DFT results

HSE06 ΔSCF on r2SCAN geometries run on sinoite (disilicon dinitride oxide), O-vacancy pair (ON–VSi), charge -3, atom: N with 2 Si at 1.61 to 1.62 Å, 1.9 Å from the defect (remark: such values missed their lab check) finished: core-level N 1s binding-energy shift (relative to the perfect crystal) = -4.46 eV
transition-state theory on r2SCAN+rVV10 run on GaN(0001) with every outermost Ga atom capped, 75% by OH and 25% by H2O, reaction OH* + BuSH → SBu* + H2O (BuSH = butanethiol), 1.05 nm² cell, gas at 10 Pa (remark: this method missed its lab check on sticking probabilities; a lower path may exist; other bonds change too; the polar slab has an unscreened field; the slab has a lower form) finished: log10 of the net rate per site in s⁻¹, ignoring competing reactions (150 °C) = -8.2, log10 of the net rate per site in s⁻¹, ignoring competing reactions (250 °C) = -7.1, log10 of the net rate per site in s⁻¹, ignoring competing reactions (350 °C) = -6.4, log10 of the net rate per site in s⁻¹, ignoring competing reactions (450 °C) = -5.8